First-principles data

When Rb2GeTeO6 in R3 is calculated with HSE06 hybrid DFT, the calculated energy gap is 4.58 eV. We ran r2SCAN meta-GGA on GeSi7 in P-43m and found that its ΔEf is 0.00 eV/atom. We ran r2SCAN meta-GGA on Cr5SiB2 in I4/mcm and found that its net spin moment is 0.00 μ_B/atom. We ran PBEsol+DMFT at 600 K with no U on the anions and a fixed double counting on CuTi2Sb3 in P-4m2 (double counting: fixed, bands: pbesol, kelvin: 600) and found that its magnetic-ion character at the poorer band edge in DMFT, set to 0 if gapless or if a wide band determines the gap is 0.00 %.